DFT results

Q: What does DFT-PBEsol give for a neutral Zr vacancy defect (Vac_{Zr}) in cubic BaZrO3 (35-site supercell, all Δμ = 0 relative to the elemental phases)?
A: The E_f is 16.98 eV.

Task: estimate the DFT-r2SCAN result for a C substitutional on N (C_{N}) (site 4 of 7) in Y3Sc4N7 (yttrium scandium nitride) (space group #160) (doped with 4.76% carbon) (remark: doubtful).
Answer: total spin magnetic moment of the cell 0.280 Bohr magnetons and largest atomic spin magnetic moment 0.075 Bohr magnetons

Task: estimate the DFT-PBEsol result for the (010) surface of fergusonite YNbO4 (space group C2/c) (16.4 Å film).
Answer: average nearest-neighbor distance 1.935 Å, z_max − z_min of the slab's atomic positions 15.55 Å and shortest nearest-neighbor distance 1.838 Å

Task: estimate the WC result for Sr3AsBr3 (space group #221).
Answer: hole effective mass (harmonic mean over directions) 0.355 m_e